Simulation summary

DFT (LDA) predicts that tetragonal Hf2Cd (space group I4/mmm) has a N(E) within ~0.2 eV of E_F of 0.712 states/eV per atom and an average Fermi velocity of 3.271 10⁵ m/s.